HSE06 predicts that a (010)-oriented surface of orthorhombic ScHf$_2$NiCu$_2$Al$_3$ (Amm2) (16.7 Å thin film) has a calculated VBM–CBM gap of 0.00 eV.